Calculated properties

r2SCAN+rVV10 predicts that cadmium metastannate [C2/m] has a Cd-site bond length averaged over the 3 nearest neighbours of 2.190 Å.